Crystal; Case; Method; Remark; Result
bare Ru(0001) slab; "tricarbonyl(trimethylenemethane)ruthenium adsorbed on a full inhibitor layer of 3-hexyne (bound by hexyne → C6H9* + ½ H2; 3.2 per nm²), less one molecule per cell,, 1.57 nm² cell"; r2SCAN+rVV10; -; "d_min(H_molecule–H_inhibitor) 2.08 Å; precursor Ru height above the top non-hydrogen atom of the undisturbed layer 2.1 Å; net Bader charge of the adsorbed molecule -0.02 e"
pristine (100) surface of TiN; "bis(ethylcyclopentadienyl)ruthenium adsorbed on a full inhibitor layer of N,N-dimethylaniline (bound by PhNMe2 → C8H10N* + ½ H2; 2.2 per nm²), 1.78 nm² cell"; r2SCAN+rVV10; its electronic state is in doubt; "d_min(H_molecule–H_inhibitor) 2.08 Å; precursor Ru height above the top non-hydrogen atom of the undisturbed layer 2.7 Å; net Bader charge of the adsorbed molecule -0.02 e"
bare W(110) slab; "bis(tert-butylimido)bis(dimethylamido)molybdenum adsorbed on a full inhibitor layer of butanal (bound by butanal → C4H7O* + ½ H2; 4.0 per nm²), 1.48 nm² cell"; r2SCAN+rVV10; -; "d_min(H_molecule–H_inhibitor) 2.11 Å; precursor Mo height above the top non-hydrogen atom of the undisturbed layer 3.0 Å; net Bader charge of the adsorbed molecule 0.03 e"
bare Mo(110) slab; "bis(ethylbenzene)molybdenum adsorbed on a full inhibitor layer of aniline (bound by aniline → C6H6N* + ½ H2; 2.6 per nm²), 1.54 nm² cell"; r2SCAN+rVV10; -; "d_min(H_molecule–H_inhibitor) 2.14 Å; precursor Mo height above the top non-hydrogen atom of the undisturbed layer 4.4 Å; net Bader charge of the adsorbed molecule 0.05 e"
non-crystalline SiO2 with 4.1 surface OH groups per square nanometer; "tris(dimethylamino)silane adsorbed on a full inhibitor layer of (dimethylamino)trimethylsilane (bound by SiMe3(NMe2) + H* → SiC3H9* + C2H7N; 2.8 per nm²), 1.45 nm² cell"; r2SCAN+rVV10; "one patch of a glass that a learned potential made; the slab has a lower form"; "d_min(H_molecule–H_inhibitor) 2.25 Å; precursor Si height above the top non-hydrogen atom of the undisturbed layer 1.4 Å; net Bader charge of the adsorbed molecule 0.01 e"